We ran r²SCAN on amorphous Si0.7Al0.3O0.74N0.74 on monolayer MoS2 (remark: a learned potential made the glass; this method failed its lab check) and found that its insulator density is 2.606 g/cm³ and its insulator's optical permittivity is 2.988.
We ran r2SCAN+rVV10 on Na₄OI₂(001) (I4/mmm) covered by YF₃(010) (Pnma) and found that its work of separation is 0.19 J/m², its shortest distance across is 3.17 Å and its interface dipole is 0.10 eV.
When In₀.₁₂₅Al₀.₈₇₅As/AlAs₀.₆₂₅Sb₀.₃₇₅, (001) orientation, at the in-plane lattice constant of In₀.₈₇₅Al₀.₁₂₅P is calculated with HSE06 + SOC, the electron barrier from the first layer into the second is 0.130 eV, the hole barrier from the first layer into the second is -0.341 eV, the calculated first layer's gap is 1.769 eV and the calculated second layer's gap is 1.558 eV.
When Im-3m Cr(110) on P42/nmc HfO2(100) is calculated with r2SCAN+rVV10, the shortest distance across is 2.07 Å and the interface dipole is 2.80 eV.
When Ni3Zn on amorphous ZrO2 is calculated with r²SCAN (remark: a learned potential made the glass; this method failed a lab check: effective work function on HfO₂), the effective work function is 4.298 eV.
When Zr2Si on AlP(001) is calculated with r2SCAN with HSE06 band edges (remark: this method failed its lab check), the electron barrier is 0.44 eV and the hole barrier is 1.81 eV.
When La₂Zr₂O₇(110) (Fd-3m) covered by Mo₂B(101) (I4/mcm) is calculated with r2SCAN+rVV10 (remark: this method failed a lab check: work of separation), the work of separation is 1.51 J/m².
When Y₃Ge₄(001) (Cmcm) on top of MgAl₂C₂(10-11) (P-3m1) is calculated with r2SCAN+rVV10 with HSE06 band edges (remark: this method failed a lab check: a barrier's change between two metals on one substrate), the electron barrier is 1.47 eV and the hole barrier is 1.06 eV.
We ran HSE on Te in place of As at the interface of Ag(110) on GaAs(110) (2.2×10¹⁴ per cm²) (remark: the reference site may not be converged; a lone dopant may differ; an idealized interface; the same calculation in r2SCAN failed its lab check on Si and Ge) and found that its segregation energy (from the interior of GaAs) is -1.43 eV.
When amorphous P0.6Mg0.4O1.63N0.18 on 4H-SiC is calculated with r2SCAN with hybrid band edges (remark: a learned potential made the glass; this method failed a lab check: barrier for electrons), the electron barrier is 3.531 eV.
When a largely disordered Ba₃Al gate on a-ZrO₂, with 2 interfacial O atoms per nm² is calculated with r²SCAN (remark: a learned potential made the glass), the work function of the parted electrode is 2.590 eV and the unrelaxed work of separation is 3.488 J/m².
When GaAs₀.₅Sb₀.₅/In₀.₁₈₇₅Al₀.₈₁₂₅As, (001) orientation, at the in-plane lattice constant of GaAs₀.₅Sb₀.₅ is calculated with HSE06 + SOC, the electron barrier from the first layer into the second is 0.246 eV, the hole barrier from the first layer into the second is 0.762 eV, the calculated first layer's gap is 0.754 eV and the calculated second layer's gap is 1.761 eV.
When AgAlTe₂(110) (I-42d)/AgGaTe₂(110) (I-42d), fit 4 is calculated with r2SCAN+rVV10 (remark: this method missed its lab check), the valence offset (film less substrate) is -0.42 eV and the conduction offset (film less substrate) is 0.54 eV.
We ran r2SCAN with HSE06 band edges on Pt2Si on β-Ga2O3(001) (remark: this method failed its lab check) and found that its electron barrier is 1.16 eV and its hole barrier is 3.03 eV.
When P63/mmc Ti2AlC(0001) on Fm-3m Pd(111) is calculated with r2SCAN+rVV10, the work of separation is 5.65 J/m², the shortest distance across is 2.35 Å and the contact potential is -0.57 eV.
When Ta₂O₅(110) covered by Pd(001) is calculated with r2SCAN+rVV10 with HSE06 band edges, the electron barrier is 2.27 eV.